DFT results

optB86b-vdW predicts that NbTiC2 (Pmm2) has an electronic DOS in a window of about ±0.2 eV centered on the Fermi energy of 0.851 states/eV per atom and an average v_F of 2.632 10⁵ m/s.
DFT (PBEsol) predicts that Zr3NbN4 (Pmmm) (on the lattice of HfZr3N4) has an electronic DOS in a window of about ±0.2 eV centered on the Fermi energy of 0.362 states/eV per atom.
DFT (r2SCAN) gives La2Au2SbP (P3m1) an electronic DOS in a window of about ±0.2 eV centered on the Fermi energy of 0.342 states/eV per atom.
AM05 gives L10 IrV (P4/mmm) an electronic DOS in a window of about ±0.2 eV centered on the Fermi energy of 1.069 states/eV per atom and an average v_F of 4.535 10⁵ m/s.